Simulation summary

Task: estimate the MACE-MPA-0 (machine-learned potential) result for tetragonal ScHf4N5 (I4/m).
Answer: G_VRH 150.5 GPa, isotropic Young's modulus in the Voigt–Reuss–Hill (VRH) scheme 381.0 GPa, single-crystal elastic constant C11 489.8 GPa, single-crystal elastic constant C12 170.6 GPa, single-crystal elastic constant C13 153.1 GPa and single-crystal elastic constant C33 508.9 GPa

Task: estimate the PBEsol result for monoclinic ordered RuGe0.5Si0.5 (P2_1).
Answer: E_form -0.5 eV/atom

Task: estimate the PET-OMat-S (machine-learned potential) result for the (11-20) facet of CuPt-ordered Ga0.5Al0.5As (R3m) (8.1 Å slab).
Answer: surface energy γ 0.6 J/m^2

Q: What does LDA give for wurtzite AlAs (P6_3mc)?
A: The maximum zone-centre phonon frequency ω_max of the modelled cell is 364.2 cm⁻¹.